We ran HISS on a regular Si-Si bond with added 2 F near the interface of SiO2 on Si(001) (at a depth of 0.2 Å in amorphous SiO$_2$ from interface 2) (remark: one site in one model; shallow levels aren't counted) and found that its stable charge q for E$_V$ ≤ E$_F$ ≤ E$_C$ of Si is 0.00 e.
We ran HISS on a Si dangling bond (backed by two N and one O) with added OH near the interface of Si4O5N2 on Si(001) (1.9 Å into the amorphous Si4O5N2 from interface 1) (remark: one site in one model; shallow levels aren't counted; a lower structure may be missing) and found that its stable charge q for E$_V$ ≤ E$_F$ ≤ E$_C$ of Si is 0.00 e.
When Si on Hf's site near the interface of HfO2 on Si(001) (4.1 Å into the amorphous HfO2 from interface 2, the lower (001) face of Si against HfO2, at a site bonded to 7 O) is calculated with hybrid DFT (HSE06) (remark: one site in one model; shallow levels aren't counted), the stable charge q for E$_V$ ≤ E$_F$ ≤ E$_C$ of Si is 0.00 e.
We ran HISS on an O vacancy near the interface of HfO2/SiO2 on Si(001) (2.2 Å into the amorphous SiO2 from interface 4, the lower (001) face of Si against SiO2, at a site bonded to 2 Si) (remark: one site in one model; shallow levels aren't counted) and found that its stable charge q for E$_V$ ≤ E$_F$ ≤ E$_C$ of Si is 0.00 e.
When an N dangling bond (backed by two Si) with added H near the interface of Si3N4 on Si(001) (4.4 Å into the amorphous Si3N4 from interface 1) is calculated with DFT (r2SCAN) (remark: one site in one model; shallow levels aren't counted; a lower structure may be missing), the stable charge q for E$_V$ ≤ E$_F$ ≤ E$_C$ of Si is 0.00 e.
When an O vacancy near the interface of Si2N2O on Si(001) (2.3 Å into the amorphous Si2N2O from interface 2, at a site bonded to 2 Si) is calculated with DFT (r2SCAN) (remark: one site in one model; shallow levels aren't counted), the stable charge q for E$_V$ ≤ E$_F$ ≤ E$_C$ of Si is 0.00 e.